Computed values

monoclinic Ca5S4Se(010) surface (C2/m), 8.0 Å film / PET-OMat-S (machine-learned potential) / surface energy γ 0.84 J m-2